Calculated properties

r2SCAN run on AlB3N4 in #115, at 6 gigapascals finished: length of lattice vector a = 2.654 angstrom, unit-cell parameter c = 7.724 angstrom, density = 3.523 g/cm3, avg. NN distance rNN = 1.617 angstrom, d_min(B–first shell) = 1.588 angstrom, maximum distance from B to its first-shell neighbors = 1.597 angstrom